[WC] Ti₂N₂Se (#164), with the lattice vectors of Zr₂N₂Se: density of states within about 0.2 eV of the Fermi level = 0.259 states/eV per atom